First-principles data

amorphous SiO<sub>2</sub> surface with an OH density of 4.1 nm⁻², (1,3-cyclohexadiene)(methylcyclopentadienyl)iridium adsorbed on a full inhibitor layer of (dimethylamino)trimethylsilane (bound by SiMe3(NMe2) + H* → SiC3H9* + C2H7N; 2.8 per nm²), surface cell area 1.45 nm² / transition-state theory on r²SCAN+rVV10 (remark: not checked against measurements; one patch of a glass that a learned potential made; the slab has a lower form; with estimated vibrations) / decadic logarithm of the molecular desorption rate constant in s⁻¹ at 150 °C 12.1
amorphous HfO2 with 6.7 OH per nm², (cyclopentadienyl)tris(dimethylamido)hafnium adsorbed on a full inhibitor layer of octylphosphonic acid (bound by OctPO3H2 + OH* → PC8H17O3* + H* + H2O; 5.0 per nm²), less one molecule per cell,, 1.19 nm² cell / transition-state theory on HSE06-D3(BJ)//r²SCAN+rVV10 (remark: not checked against measurements; one patch of a glass that a learned potential made; the reference layer relaxed to a lower form; with estimated vibrations) / decadic logarithm of the molecular desorption rate constant in s⁻¹ at 150 °C 11.6